DFT results

Within DFT-HSE06, zinc replacing aluminum complexed with zinc replacing aluminum in α-Al2O3 in R-3c (charge -1, spin 1/2, about C1 symmetry, nucleus: Al with 6 O at 1.86 to 1.97 Å, 1.86 Å from the atom with the most spin) (remark: HSE06, which gave the structure, may spread the hole too far; the isotropic part lacks core polarization) is found to have a smallest-magnitude principal component of A(²⁷Al) of -11.6 MHz, a ²⁷Al principal hyperfine constant Aii (middle in magnitude) of -13.6 MHz and a ²⁷Al principal hyperfine constant Aii (largest in magnitude) of -13.8 MHz.
Lithium replacing aluminum complexed with oxygen replacing nitrogen in wurtzite AlN in P63mc (charge +1, spin 1, about Cs symmetry, nucleus: Al with 4 N at 1.87 to 1.89 Å, 1.89 Å from the atom with the most spin, mean of 2 alike, the higher in isotropic coupling's size of 2 such) was studied in DFT-HSE06 (remark: the isotropic part lacks core polarization), where its smallest-magnitude principal component of A(²⁷Al) equals -12.5 MHz, its ²⁷Al principal hyperfine constant Aii (middle in magnitude) equals -13.7 MHz and its ²⁷Al principal hyperfine constant Aii (largest in magnitude) equals -14.0 MHz.